First-principles data

crystal	space group	functional	remark	result
Ir1 Sb1 Te1	P213, #198	HSE06	-	least vertical distance from the electrons' band to the next, near its edge, in HSE06, up to 5 eV 0.31 eV; limited density-of-states mass of the electrons in HSE06 0.707 mₑ
Ga2 Sr1 Te4	Cccm, #66	HSE06	-	least vertical distance from the electrons' band to the next, near its edge, in HSE06, up to 5 eV 1.35 eV
ZnTe	F-43m	HSE06	-	least vertical distance from the electrons' band to the next, near its edge, in HSE06, up to 5 eV 2.89 eV
Ge2 O6 Zr1	P42/mnm, #136	HSE06	-	least vertical distance from the electrons' band to the next, near its edge, in HSE06, up to 5 eV 0.08 eV
Mo1 O6 V3	R3, #146	HSE06	without spin-orbit coupling	least vertical distance from the electrons' band to the next, near its edge, in HSE06, up to 5 eV 0.64 eV
Ga2SiTe	I-42d	HSE06	-	least vertical distance from the electrons' band to the next, near its edge, in HSE06, up to 5 eV 0.00 eV
As1 In3 S6	P-1, #2	HSE06	-	least vertical distance from the electrons' band to the next, near its edge, in HSE06, up to 5 eV 0.68 eV